1. La4GaSiN in Cmcm: r²SCAN real part ε_1 of the complex permittivity for 633 nm light 3.0, dielectric loss factor ε″ at 633 nm wavelength 14
2. La2Mn3Cu9P7 in P-6: r²SCAN real part ε_1 of the complex permittivity for 633 nm light 13, dielectric loss factor ε″ at 633 nm wavelength 22
3. TiNiCuIn in F-43m: r²SCAN real part ε_1 of the complex permittivity for 633 nm light 6.3, dielectric loss factor ε″ at 633 nm wavelength 14
4. Ca2 Mg2 Zn15 in No. 166: r²SCAN real part ε_1 of the complex permittivity for 633 nm light -15, dielectric loss factor ε″ at 633 nm wavelength 31
5. Au1 Pt2 Y3 in No. 123: r²SCAN real part ε_1 of the complex permittivity for 633 nm light -4.0, dielectric loss factor ε″ at 633 nm wavelength 7.4
6. Al1 Co1 Pd1 Ti1 in No. 216: r²SCAN real part ε_1 of the complex permittivity for 633 nm light 9.5, dielectric loss factor ε″ at 633 nm wavelength 21
7. As1 Mn1 Ni5 in No. 123: r²SCAN real part ε_1 of the complex permittivity for 633 nm light -5.7, dielectric loss factor ε″ at 633 nm wavelength 26
8. Hf2 Sc1 Zr1 in No. 44: r²SCAN real part ε_1 of the complex permittivity for 633 nm light 5.8, dielectric loss factor ε″ at 633 nm wavelength 24
9. Bi1 Sn8 in No. 139: r²SCAN real part ε_1 of the complex permittivity for 633 nm light -41, dielectric loss factor ε″ at 633 nm wavelength 22
10. In2 Pd3 Sr2 in No. 12: r²SCAN real part ε_1 of the complex permittivity for 633 nm light -6.3, dielectric loss factor ε″ at 633 nm wavelength 9.8
11. Co1 Ni1 Ta4 in No. 97: r²SCAN real part ε_1 of the complex permittivity for 633 nm light -1.7, dielectric loss factor ε″ at 633 nm wavelength 27
12. FeInO in P4/mmm: r²SCAN+rVV10 real part ε_1 of the complex permittivity for 633 nm light -9.7, dielectric loss factor ε″ at 633 nm wavelength 13
13. Fe1 Ir2 Mo1 in No. 139: r²SCAN real part ε_1 of the complex permittivity for 633 nm light 9.5, dielectric loss factor ε″ at 633 nm wavelength 36
14. Au1 Pd1 Zn1 in No. 8: r²SCAN real part ε_1 of the complex permittivity for 633 nm light -6.7, dielectric loss factor ε″ at 633 nm wavelength 15
15. C2 Hf4 Sn1 Te1 in No. 187: r²SCAN real part ε_1 of the complex permittivity for 633 nm light -0.43, dielectric loss factor ε″ at 633 nm wavelength 13
16. Rh9 V2 W1 in No. 123: r²SCAN real part ε_1 of the complex permittivity for 633 nm light -0.50, dielectric loss factor ε″ at 633 nm wavelength 62
17. Sc3Pd4Cu in R-3m: r²SCAN real part ε_1 of the complex permittivity for 633 nm light -1.3, dielectric loss factor ε″ at 633 nm wavelength 8.5
18. MnP-type iron arsenide: r²SCAN real part ε_1 of the complex permittivity for 633 nm light 11, dielectric loss factor ε″ at 633 nm wavelength 28
19. B6 Hf3 Nb2 in No. 65: r²SCAN real part ε_1 of the complex permittivity for 633 nm light 7.5, dielectric loss factor ε″ at 633 nm wavelength 20
20. PtCu2Au in Cmmm: r²SCAN real part ε_1 of the complex permittivity for 633 nm light -11, dielectric loss factor ε″ at 633 nm wavelength 22
21. B6 Ho2 Os1 in No. 55: r²SCAN real part ε_1 of the complex permittivity for 633 nm light 14, dielectric loss factor ε″ at 633 nm wavelength 14
22. Au1 Pd1 Pt2 Sc4 in No. 166: r²SCAN real part ε_1 of the complex permittivity for 633 nm light -5.6, dielectric loss factor ε″ at 633 nm wavelength 6.2
23. Ga1 Hf1 W1 in No. 59: r²SCAN real part ε_1 of the complex permittivity for 633 nm light 3.6, dielectric loss factor ε″ at 633 nm wavelength 19
24. WRe3Be8 in P3m1: r²SCAN real part ε_1 of the complex permittivity for 633 nm light 2.2, dielectric loss factor ε″ at 633 nm wavelength 24
25. Ca1 Ge2 Ni2 in No. 139: r²SCAN real part ε_1 of the complex permittivity for 633 nm light -1.7, dielectric loss factor ε″ at 633 nm wavelength 8.4
26. B2 Fe2 Lu1 in No. 139: r²SCAN real part ε_1 of the complex permittivity for 633 nm light 2.8, dielectric loss factor ε″ at 633 nm wavelength 23
27. Ba3Au3Zn8 in Immm: r²SCAN real part ε_1 of the complex permittivity for 633 nm light -5.2, dielectric loss factor ε″ at 633 nm wavelength 14
28. Bi2 Ge1 Rh3 in No. 36: r²SCAN real part ε_1 of the complex permittivity for 633 nm light -1.1, dielectric loss factor ε″ at 633 nm wavelength 20
29. La2 Ru2 Si1 in No. 15: r²SCAN real part ε_1 of the complex permittivity for 633 nm light 6.1, dielectric loss factor ε″ at 633 nm wavelength 25
30. ThCr2Si2-type BaZn₂As₂: r²SCAN real part ε_1 of the complex permittivity for 633 nm light 17, dielectric loss factor ε″ at 633 nm wavelength 2.0
31. Cu2 Ga3 La1 in No. 191: r²SCAN real part ε_1 of the complex permittivity for 633 nm light -9.8, dielectric loss factor ε″ at 633 nm wavelength 25
32. Ca2Pt4AgSn3 in P-4m2: r²SCAN real part ε_1 of the complex permittivity for 633 nm light -8.6, dielectric loss factor ε″ at 633 nm wavelength 13